Simulation summary

Task: estimate the r2SCAN+rVV10 result for rhombohedral BaPd₂Zn in R-3m, no. 166.
Answer: density of states N(E) averaged over approximately EF ± 0.2 eV 0.370 states/eV per atom and Fermi-surface average of vF 6.700 10⁵ m/s

Q: What does DFT (PBEsol) give for NiAs-type NbS (started as NiAs type)?
A: The density of states N(E) averaged over approximately EF ± 0.2 eV is 0.654 states/eV per atom, the Fermi-surface average of vF is 5.216 10⁵ m/s, the intraband plasma frequency ωp (isotropic average) is 6.324 eV, the Drude plasma frequency for light polarized in the basal plane is 6.406 eV, the free-carrier plasma energy in the c direction is 6.158 eV and the orientationally averaged ρλ figure of merit is 7.713 10⁻¹⁶ Ω m².